| formula | symmetry | case | theory | result |
|---|---|---|---|---|
| MnCu2Ga | P4/mmm | In substituting for Ga, 1 in 8 | r2SCAN+rVV10 | substitution energy 0.72 eV |
| YNiSi | I4$_1$md | - | TM | density of states within about 0.4 eV of the Fermi level 0.715 states/eV per atom |